Simulation summary

Compound & Space group & Method & Average volume per atom [Å³ per atom] \\
\hline
PdAu6 & P4/mmm & PBEsol & 17.9 \\